PBEsol predicts that Cu2GaAlO4 (P2/m, monoclinic) (remark: doubtful) has a hole mass (harmonic mean over directions) of 1.084 m_e. RPBE+D3 predicts that SrPbO3 (Pm-3m) has a density of states within about 0.2 eV of the Fermi level of 0.114 states/eV per atom.